First-principles data

Task: estimate the DFT (r2SCAN) result for CuSc₃As₂Te₂ [#115].
Answer: formation enthalpy -0.94 eV/atom

Q: What does vdW-DF-cx give for ordered ZrTiGe₀.₅Si₀.₅ [#99]?
A: The formation enthalpy is -0.81 eV/atom.

Q: What does hybrid DFT (HSE06) give for Ac4N2Se3 [C2/m] (remark: doubtful: it relaxed to a cell whose proportions differ from the given one's by over 8%)?
A: The formation enthalpy is -1.92 eV/atom.

Task: estimate the DFT (r2SCAN) result for Sr₂Ag₂CoO₂S₂ [#139].
Answer: formation enthalpy -1.53 eV/atom

Q: What does SCAN+rVV10 give for TaNi6In [P-6m2]?
A: The formation enthalpy is -0.17 eV/atom.

Q: What does SCAN+rVV10 give for K2SrTa2O7 [I4/mmm]?
A: The formation enthalpy is -3.07 eV/atom.

Task: estimate the rSCAN result for NaClF₂ [#166] (remark: doubtful: it includes the strain energy of another functional's geometry).
Answer: formation enthalpy -1.72 eV/atom

Q: What does DFT-PBEsol give for MgCdHgTe₃ [#115]?
A: The formation enthalpy is -0.44 eV/atom.

Task: estimate the SevenNet-0 (machine-learned potential) result for ordered Ba₀.₂Sr₀.₈O [#12].
Answer: formation enthalpy -2.70 eV/atom

Task: estimate the r2SCAN+rVV10 result for BaNi₃ [#166].
Answer: formation enthalpy 0.04 eV/atom

Task: estimate the hybrid DFT (HSE06) result for TiAl₂Si₂ [#164] (remark: doubtful: it includes the strain energy of another functional's geometry).
Answer: formation enthalpy -0.09 eV/atom

Q: What does DFT (r2SCAN) give for CdBeSe2 [Cm]?
A: The formation enthalpy is -0.79 eV/atom.